Computed values

Calculations on NaCuPd2F8 in P-1, no. 2 with DFT (r2SCAN) yield a calculated direct gap Eg^dir of 0.44 eV. With DFT (r2SCAN), we obtain for Sc3As in Pnma, no. 62 a spectral extent of optical hyperbolicity of 0.00 eV and an avg. Im ε_inter for λ from 800 to 2500 nm of 30.